Computed values

W (110), bare, reaction MoCl5 → MoCl4* + Cl* at a full inhibitor layer of trimethylamine (bound by NMe3 → C3H8N* + ½ H2; 3.4 per nm²), less one molecule per cell,, 1.48 nm² of surface per supercell by r²SCAN+rVV10 (remark: an unconfirmed saddle) => Bader charge of the reacting Mo atom at the transition state 0.99 e, Bader charge of the reacting Cl atom at the transition state -0.65 e
bare Mo(110), reaction C4H9S* → C4H9* + S* at a full inhibitor layer of butanethiol (bound by BuSH → C4H9S* + ½ H2; 5.9 per nm²), 1.54 nm² cell by r²SCAN+rVV10 (remark: a structure isn't fully relaxed) => Bader charge of the reacting Mo atom at the transition state 0.30 e, Bader charge of the reacting C atom at the transition state -0.15 e, Bader charge of the reacting S atom at the transition state -0.82 e